Simulation summary

When negative charge carriers (e⁻) in cubic antiperovskite K3AuO is calculated with HSE06 + SOC, the Seebeck coefficient at 600 K (doping 1e+18 per cm³) is -575 μV/K, the Seebeck coefficient at 600 K (doping 1e+19 per cm³) is -378 μV/K, the Seebeck coefficient at 600 K (doping 1e+20 per cm³) is -191 μV/K and the Seebeck coefficient at 600 K (doping 1e+21 per cm³) is -61 μV/K.

When negative charge carriers (e⁻) in itsiite (Ba2CaSi4B2O14) is calculated with r²SCAN + SOC, the Seebeck coefficient at 600 K (doping 1e+18 per cm³) is -507 μV/K, the Seebeck coefficient at 600 K (doping 1e+19 per cm³) is -311 μV/K and the Seebeck coefficient at 600 K (doping 1e+20 per cm³) is -134 μV/K.

We ran r²SCAN + SOC on negative charge carriers (e⁻) in MgPSe2S in C2/m, #12 and found that its Seebeck coefficient at 600 K (doping 1e+18 per cm³) is -672 μV/K, its Seebeck coefficient at 600 K (doping 1e+19 per cm³) is -474 μV/K, its Seebeck coefficient at 600 K (doping 1e+20 per cm³) is -278 μV/K and its Seebeck coefficient at 600 K (doping 1e+21 per cm³) is -102 μV/K.

We ran HSE06 + SOC on electrons in FeB-type TiSi in Pnma and found that its Seebeck coefficient at 600 K (doping 1e+18 per cm³) is -18 μV/K, its Seebeck coefficient at 600 K (doping 1e+19 per cm³) is -18 μV/K, its Seebeck coefficient at 600 K (doping 1e+20 per cm³) is -20 μV/K and its Seebeck coefficient at 600 K (doping 1e+21 per cm³) is -34 μV/K.

When hole-type charge carriers in Y4TiO4Se4 in C2/m, #12 is calculated with r²SCAN + SOC (remark: The undoped crystal's own electrons and holes change the coefficient by 10 μV/K or more up to 10¹⁸ per cm³ at 600 K and up to 10²⁰ at 900 K, and the second set's often at heavier doping and lower temperature too. Those values, of which some even have their sign reversed, hang on the gap, and on giving electrons and holes the same relaxation time. r2SCAN usually makes a gap too narrow. HSE06 gives these bands a gap of 1.18 eV), the Seebeck coefficient at 600 K (doping 1e+18 per cm³) is 354 μV/K, the Seebeck coefficient at 600 K (doping 1e+19 per cm³) is 505 μV/K, the Seebeck coefficient at 600 K (doping 1e+20 per cm³) is 318 μV/K and the Seebeck coefficient at 600 K (doping 1e+21 per cm³) is 146 μV/K.

When negative charge carriers (e⁻) in BiGaS3 in Ama2, #40 is calculated with HSE06 + SOC, the Seebeck coefficient at 600 K (doping 1e+18 per cm³) is -512 μV/K, the Seebeck coefficient at 600 K (doping 1e+19 per cm³) is -318 μV/K, the Seebeck coefficient at 600 K (doping 1e+20 per cm³) is -157 μV/K and the Seebeck coefficient at 600 K (doping 1e+21 per cm³) is -72 μV/K.

We ran HSE06 + SOC on negative charge carriers (e⁻) in Y2GeO4(CO3) in P-1, #2 and found that its Seebeck coefficient at 600 K (doping 1e+18 per cm³) is -524 μV/K, its Seebeck coefficient at 600 K (doping 1e+19 per cm³) is -328 μV/K, its Seebeck coefficient at 600 K (doping 1e+20 per cm³) is -151 μV/K and its Seebeck coefficient at 600 K (doping 1e+21 per cm³) is -57 μV/K.

When hole-type charge carriers in DyCuGe in P63mc, #186 is calculated with r²SCAN + SOC (remark: The undoped crystal's own electrons and holes change the coefficient by 10 μV/K or more up to 10²¹ per cm³ at 300 K, up to 10²¹ at 600 K and up to 10²¹ at 900 K, and the second set's often at heavier doping and lower temperature too. Those values, of which some even have their sign reversed, hang on the overlap, and on giving electrons and holes the same relaxation time. r2SCAN can close a real gap. In the DFT code and without spin-orbit coupling, HSE06 gives these bands no gap), the Seebeck coefficient at 600 K (doping 1e+18 per cm³) is -27 μV/K, the Seebeck coefficient at 600 K (doping 1e+19 per cm³) is -27 μV/K, the Seebeck coefficient at 600 K (doping 1e+20 per cm³) is -26 μV/K and the Seebeck coefficient at 600 K (doping 1e+21 per cm³) is 8 μV/K.

We ran r²SCAN + SOC on electrons in C10H14B2CdCl4N2O4 in P-1 (remark: The electrons are so heavy that they may hop rather than move in bands, which the calculation assumes) and found that its Seebeck coefficient at 600 K (doping 1e+18 per cm³) is -708 μV/K, its Seebeck coefficient at 600 K (doping 1e+19 per cm³) is -510 μV/K, its Seebeck coefficient at 600 K (doping 1e+20 per cm³) is -312 μV/K and its Seebeck coefficient at 600 K (doping 1e+21 per cm³) is -119 μV/K.

When negative charge carriers (e⁻) in CaTiSi2O7 in C2, #5 is calculated with r²SCAN + SOC (remark: The electrons are so heavy that they may hop rather than move in bands, which the calculation assumes), the Seebeck coefficient at 600 K (doping 1e+18 per cm³) is -849 μV/K, the Seebeck coefficient at 600 K (doping 1e+19 per cm³) is -651 μV/K, the Seebeck coefficient at 600 K (doping 1e+20 per cm³) is -453 μV/K and the Seebeck coefficient at 600 K (doping 1e+21 per cm³) is -257 μV/K.

We ran r²SCAN + SOC on negative charge carriers (e⁻) in La2Ag2O2TeSe in P4mm, #99 and found that its Seebeck coefficient at 600 K (doping 1e+18 per cm³) is -438 μV/K, its Seebeck coefficient at 600 K (doping 1e+19 per cm³) is -246 μV/K, its Seebeck coefficient at 600 K (doping 1e+20 per cm³) is -93 μV/K and its Seebeck coefficient at 600 K (doping 1e+21 per cm³) is -58 μV/K.

We ran HSE06 + SOC on negative charge carriers (e⁻) in Li4As2O7 in P-1, #2 and found that its Seebeck coefficient at 600 K (doping 1e+18 per cm³) is -518 μV/K, its Seebeck coefficient at 600 K (doping 1e+19 per cm³) is -322 μV/K and its Seebeck coefficient at 600 K (doping 1e+20 per cm³) is -143 μV/K.

When negative charge carriers (e⁻) in Sr3W2O9 in R-3c, #167 is calculated with r²SCAN + SOC (remark: The electrons are so heavy that they may hop rather than move in bands, which the calculation assumes), the Seebeck coefficient at 600 K (doping 1e+18 per cm³) is -796 μV/K, the Seebeck coefficient at 600 K (doping 1e+19 per cm³) is -598 μV/K, the Seebeck coefficient at 600 K (doping 1e+20 per cm³) is -399 μV/K and the Seebeck coefficient at 600 K (doping 1e+21 per cm³) is -199 μV/K.

When negative charge carriers (e⁻) in AgAlSe2 in P-4m2, #115 is calculated with r²SCAN + SOC, the Seebeck coefficient at 600 K (doping 1e+18 per cm³) is -356 μV/K, the Seebeck coefficient at 600 K (doping 1e+19 per cm³) is -173 μV/K and the Seebeck coefficient at 600 K (doping 1e+20 per cm³) is -54 μV/K.

When negative charge carriers (e⁻) in CuAl2AsSe2 in I-4m2, #119 is calculated with r²SCAN + SOC, the Seebeck coefficient at 600 K (doping 1e+18 per cm³) is -415 μV/K, the Seebeck coefficient at 600 K (doping 1e+19 per cm³) is -230 μV/K and the Seebeck coefficient at 600 K (doping 1e+20 per cm³) is -110 μV/K.

We ran HSE06 + SOC on negative charge carriers (e⁻) in cubic BaZrO3 and found that its Seebeck coefficient at 600 K (doping 1e+18 per cm³) is -626 μV/K, its Seebeck coefficient at 600 K (doping 1e+19 per cm³) is -429 μV/K, its Seebeck coefficient at 600 K (doping 1e+20 per cm³) is -240 μV/K and its Seebeck coefficient at 600 K (doping 1e+21 per cm³) is -91 μV/K.

We ran r²SCAN + SOC on holes in NaAlP2S6 in Fdd2 and found that its Seebeck coefficient at 600 K (doping 1e+18 per cm³) is 776 μV/K, its Seebeck coefficient at 600 K (doping 1e+19 per cm³) is 578 μV/K, its Seebeck coefficient at 600 K (doping 1e+20 per cm³) is 379 μV/K and its Seebeck coefficient at 600 K (doping 1e+21 per cm³) is 176 μV/K.

When hole-type charge carriers in SrAlH5 in Pbcm, #57 is calculated with r²SCAN + SOC, the Seebeck coefficient at 600 K (doping 1e+18 per cm³) is 650 μV/K, the Seebeck coefficient at 600 K (doping 1e+19 per cm³) is 455 μV/K, the Seebeck coefficient at 600 K (doping 1e+20 per cm³) is 284 μV/K and the Seebeck coefficient at 600 K (doping 1e+21 per cm³) is 174 μV/K.

We ran HSE06 + SOC on hole-type charge carriers in Sn5O2(PO4)2 in P-1, #2 and found that its Seebeck coefficient at 600 K (doping 1e+18 per cm³) is 699 μV/K, its Seebeck coefficient at 600 K (doping 1e+19 per cm³) is 501 μV/K, its Seebeck coefficient at 600 K (doping 1e+20 per cm³) is 306 μV/K and its Seebeck coefficient at 600 K (doping 1e+21 per cm³) is 129 μV/K.

When holes in K4ZnP2 in R-3m is calculated with r²SCAN + SOC (remark: The undoped crystal's own electrons and holes change the coefficient by 10 μV/K or more up to 10¹⁸ per cm³ at 900 K, and the second set's often at heavier doping and lower temperature too. Those values hang on the gap, and on giving electrons and holes the same relaxation time. r2SCAN usually makes a gap too narrow. HSE06 gives these bands a gap of 1.69 eV), the Seebeck coefficient at 600 K (doping 1e+18 per cm³) is 803 μV/K, the Seebeck coefficient at 600 K (doping 1e+19 per cm³) is 604 μV/K, the Seebeck coefficient at 600 K (doping 1e+20 per cm³) is 406 μV/K and the Seebeck coefficient at 600 K (doping 1e+21 per cm³) is 205 μV/K.

We ran r²SCAN + SOC on hole-type charge carriers in Ca4Cu3Zn2P5 in P63/mmc, #194 (remark: The undoped crystal's own electrons and holes change the coefficient by 10 μV/K or more up to 10¹⁹ per cm³ at 300 K, up to 10¹⁹ at 600 K and up to 10²⁰ at 900 K, and the second set's often at heavier doping and lower temperature too. Those values hang on the gap, and on giving electrons and holes the same relaxation time. r2SCAN usually makes a gap too narrow. HSE06 gives these bands a gap of 0.59 eV) and found that its Seebeck coefficient at 600 K (doping 1e+18 per cm³) is 69 μV/K, its Seebeck coefficient at 600 K (doping 1e+19 per cm³) is 90 μV/K and its Seebeck coefficient at 600 K (doping 1e+20 per cm³) is 99 μV/K.

We ran r²SCAN + SOC on holes in ZrTi2Ni2Pd2As4 in Pm (remark: The undoped crystal's own electrons and holes change the coefficient by 10 μV/K or more up to 10²⁰ per cm³ at 300 K, up to 10²¹ at 600 K and up to 10²¹ at 900 K, and the second set's often at heavier doping and lower temperature too. Those values, of which some even have their sign reversed, hang on the overlap, and on giving electrons and holes the same relaxation time. r2SCAN can close a real gap. HSE06 gives these bands no gap) and found that its Seebeck coefficient at 600 K (doping 1e+18 per cm³) is 1 μV/K, its Seebeck coefficient at 600 K (doping 1e+19 per cm³) is 2 μV/K, its Seebeck coefficient at 600 K (doping 1e+20 per cm³) is 9 μV/K and its Seebeck coefficient at 600 K (doping 1e+21 per cm³) is 45 μV/K.

When hole-type charge carriers in C9H9Br2CuN2 in C2/m, #12 is calculated with r²SCAN + SOC (remark: The undoped crystal's own electrons and holes change the coefficient by 10 μV/K or more up to 10¹⁹ per cm³ at 300 K, up to 10²¹ at 600 K and up to 10²¹ at 900 K, and the second set's often at heavier doping and lower temperature too. Those values, of which some even have their sign reversed, hang on the gap, and on giving electrons and holes the same relaxation time. r2SCAN usually makes a gap too narrow. HSE06 gives these bands a gap of 1.19 eV; The holes are so heavy that they may hop rather than move in bands, which the calculation assumes), the Seebeck coefficient at 600 K (doping 1e+18 per cm³) is -158 μV/K, the Seebeck coefficient at 600 K (doping 1e+19 per cm³) is -146 μV/K, the Seebeck coefficient at 600 K (doping 1e+20 per cm³) is -9 μV/K and the Seebeck coefficient at 600 K (doping 1e+21 per cm³) is 190 μV/K.

When negative charge carriers (e⁻) in hexagonal SrNiO3 in P63/mmc, #194 is calculated with r²SCAN+U + SOC, the Seebeck coefficient at 600 K (doping 1e+18 per cm³) is -786 μV/K, the Seebeck coefficient at 600 K (doping 1e+19 per cm³) is -588 μV/K, the Seebeck coefficient at 600 K (doping 1e+20 per cm³) is -390 μV/K and the Seebeck coefficient at 600 K (doping 1e+21 per cm³) is -198 μV/K.

We ran r²SCAN + SOC on negative charge carriers (e⁻) in Cs2MgH4 in I4/mmm, #139 and found that its Seebeck coefficient at 600 K (doping 1e+18 per cm³) is -622 μV/K, its Seebeck coefficient at 600 K (doping 1e+19 per cm³) is -424 μV/K, its Seebeck coefficient at 600 K (doping 1e+20 per cm³) is -237 μV/K and its Seebeck coefficient at 600 K (doping 1e+21 per cm³) is -99 μV/K.

We ran r²SCAN + SOC on hole-type charge carriers in Sn(PF6)F in P1, #1 (remark: The holes are so heavy that they may hop rather than move in bands, which the calculation assumes) and found that its Seebeck coefficient at 600 K (doping 1e+18 per cm³) is 768 μV/K, its Seebeck coefficient at 600 K (doping 1e+19 per cm³) is 570 μV/K, its Seebeck coefficient at 600 K (doping 1e+20 per cm³) is 372 μV/K and its Seebeck coefficient at 600 K (doping 1e+21 per cm³) is 174 μV/K.

We ran HSE06 + SOC on electrons in Ba2GeSe4 in P21/m and found that its Seebeck coefficient at 600 K (doping 1e+18 per cm³) is -563 μV/K, its Seebeck coefficient at 600 K (doping 1e+19 per cm³) is -367 μV/K, its Seebeck coefficient at 600 K (doping 1e+20 per cm³) is -190 μV/K and its Seebeck coefficient at 600 K (doping 1e+21 per cm³) is -48 μV/K.

When hole-type charge carriers in YMgAl in P-62m, #189 is calculated with HSE06 + SOC, the Seebeck coefficient at 600 K (doping 1e+18 per cm³) is -19 μV/K, the Seebeck coefficient at 600 K (doping 1e+19 per cm³) is -18 μV/K, the Seebeck coefficient at 600 K (doping 1e+20 per cm³) is -17 μV/K and the Seebeck coefficient at 600 K (doping 1e+21 per cm³) is 19 μV/K.

When negative charge carriers (e⁻) in Nd2O2Te in I4/mmm, #139 is calculated with r²SCAN + SOC, the Seebeck coefficient at 600 K (doping 1e+18 per cm³) is -766 μV/K, the Seebeck coefficient at 600 K (doping 1e+19 per cm³) is -568 μV/K, the Seebeck coefficient at 600 K (doping 1e+20 per cm³) is -369 μV/K and the Seebeck coefficient at 600 K (doping 1e+21 per cm³) is -162 μV/K.

When negative charge carriers (e⁻) in defect chalcopyrite HgGa2Te4 in I-4, #82 is calculated with HSE06 + SOC, the Seebeck coefficient at 600 K (doping 1e+18 per cm³) is -490 μV/K, the Seebeck coefficient at 600 K (doping 1e+19 per cm³) is -298 μV/K, the Seebeck coefficient at 600 K (doping 1e+20 per cm³) is -136 μV/K and the Seebeck coefficient at 600 K (doping 1e+21 per cm³) is -49 μV/K.

When negative charge carriers (e⁻) in Sr3Ga2P4 in C2/c, #15 is calculated with HSE06 + SOC, the Seebeck coefficient at 600 K (doping 1e+18 per cm³) is -631 μV/K, the Seebeck coefficient at 600 K (doping 1e+19 per cm³) is -435 μV/K, the Seebeck coefficient at 600 K (doping 1e+20 per cm³) is -256 μV/K and the Seebeck coefficient at 600 K (doping 1e+21 per cm³) is -117 μV/K.

When negative charge carriers (e⁻) in Ag3Sc(PO4)2 in C2/m, #12 is calculated with HSE06 + SOC, the Seebeck coefficient at 600 K (doping 1e+18 per cm³) is -523 μV/K, the Seebeck coefficient at 600 K (doping 1e+19 per cm³) is -327 μV/K, the Seebeck coefficient at 600 K (doping 1e+20 per cm³) is -148 μV/K and the Seebeck coefficient at 600 K (doping 1e+21 per cm³) is -39 μV/K.